* AgAuBr2Cl2 (P-1): PBEsol+D3 (remark: doubtful: it includes the strain energy of another functional's geometry) ΔE_mix vs. C2/c AgAuCl4 and C2/c AgAuBr4 2.060 meV per atom